HgTlCl (space group P4/nmm, no. 129), (100) surface plane, 4.4 Å film
functional: TASK
electron affinity: 1.74 eV